Simulation summary

Compound; Space group; System; Method; Remark; Result
gallium–krypton neutral-atom pair in isolation; -; spin-polarized (unrestricted), lowest state found; scalar-relativistic r²SCAN; -; "2M_S at R = 2 Å 1; 2M_S at R = 2.2 Å 1; 2M_S at R = 2.4 Å 1; 2M_S at R = 2.6 Å 1; 2M_S at R = 2.8 Å 1; 2M_S at R = 3 Å 1"
the sublimation Ga2(C2H6NO)2(Me)4(s) → Ga2(C2H6NO)2(Me)4(g) (C2H6NO has SMILES CN(C)[O-]); -; molecular crystal, space group P21/c, 2 formula units per primitive cell; rev-vdW-DF2; "this method missed its lab check on differences between like compounds; probably too high, as the crystal has no thermal expansion or disorder"; sublimation entropy ΔS_sub at 298 K and 1 bar 229 J/(mol K)
strontium–silver neutral-atom pair in isolation; -; lowest electronic state found, relative to the separated-atom limit; scalar-relativistic ωB97M-V; not checked against measurements; "pair interaction energy at an interatomic distance of 2.2 Å 1.094 eV; pair interaction energy at an interatomic distance of 2.4 Å -0.031 eV; pair interaction energy at an interatomic distance of 2.6 Å -0.620 eV"
SiO₂ glass; -; reaction Si-O + HBr → Si-Br + H-O of one molecule with one Si-O bond, arithmetic mean across 3 typical bonds; rev-vdW-DF2 on r²SCAN+rVV10 geometries; "the same calculation in r2SCAN+rVV10 missed its lab check on reaction energies; a learned potential made the glass; at some sites the attacked bond doesn't fully break"; reaction energy ΔE referenced to the isolated molecule and the bare glass, negative if favorable 1.22 eV
amorphous indium gallium zinc oxide with an atomic ratio of In:Ga:Zn = 1:3:2; -; metal atom (of those within 4 Å) whose 1s level changes most at an O vacancy (charge +2); r²SCAN ΔSCF; "not checked against measurements; a learned potential made the glass; without the cell's charged background, about 0.2 eV higher per unit of positive charge; some sites include a lasting rearrangement of the glass"; "ΔE_B(Ga 2p) relative to the Ga average in the defect-free film (mean of 7 sites where the atom is Ga) 0.67 eV; min. ΔBE(Ga 2p) (7 Ga sites, vs. mean Ga BE of the defect-free film) 0.42 eV; Ga 2p binding energy minus its mean over Ga atoms in the defect-free film, highest of 7 sites where the atom in question is Ga 0.84 eV"
wurtzite AlN; -; carbon incorporated on the aluminum sublattice (CAl), charge +2, spin 1/2, about Cs symmetry, nucleus: Al with 4 N at 1.88 to 1.90 Å, 3.37 Å from the atom with the most spin; DD-PBE0 on HSE06 geometries; the isotropic part lacks core polarization; "a_iso(²⁷Al) 0.87 MHz; axial part b of the aluminum-27 hyperfine interaction (A∥ = A_iso + 2b) 0.59 MHz"
amorphous Al₂O₃ with 7.2 OH per 100 Å² of surface; -; reaction OH* + EtSH → SEt* + H2O (EtSH = ethanethiol), surface cell area 1.11 nm²; rev-vdW-DF2//r²SCAN+rVV10; "r2SCAN+rVV10 missed its lab check on barriers; an unconfirmed saddle; one patch of a glass that a learned potential made; other bonds change too; the slab has a lower form"; "surface reaction barrier starting from the adsorbed state 0.75 eV; saddle-point energy relative to the isolated reactants -0.02 eV"
gas-phase dissociative ionization e⁻ + Mo(NtBu)2Me2 → Mo(NtBu)Me2⁺ + NtBu + 2 e⁻; -; -; PBE0-D3(BJ)//ωB97X-D3(BJ); not checked against measurements; thermodynamic threshold (T = 0 K) 11.20 eV
Zn substituting for Co at the Σ11 (113)[1-10] symmetric tilt grain boundary in fluorite CoSi2; -; 1.07 solute atoms per nm²; r²SCAN + Landauer transport; "this method missed its lab check on pure metals' clean boundaries; may not be converged"; "Δγ_GB (specific resistance change from the clean GB) 0.42 fΩ m²; resistance–area product (RA) 2.40 fΩ m²; electron reflection coefficient R (mean) 65.8 %; Landauer conductance per unit area 0.2740 ×10¹⁵ S/m²"
cyclo-CH₂CH₂CH₂CH₂CH₂CH₂CH₂CH₂ adsorption structure on Cu(111); -; -; detailed balance with unit sticking on optB88-vdW//rev-vdW-DF2; the same calculation in rev-vdW-DF2 missed its lab check on binding energies; "log10(k_d/s⁻¹) for desorption at 200 °C 8.3; log10(k_d/s⁻¹) for desorption at 300 °C 9.6; log10(k_d/s⁻¹) for desorption at 400 °C 10.5"
Al(CH₂CHCH₂)(CH₃)₂* on Al/Ir-terminated IrAl(110); -; -; r²SCAN+rVV10//rev-vdW-DF2; "the same calculation in rev-vdW-DF2 missed its lab check; some starts fell apart, so it may be short-lived"; "binding energy to the surface (negative if bound) -3.23 eV; E_form (ref. Al(s), CH₄(g), H₂(g)) 1.81 eV"
YIr2Si2; I4/mmm; r2SCAN structure; r²SCAN + SOC; -; mean Fermi velocity v_F 6.65 ×10⁵ m/s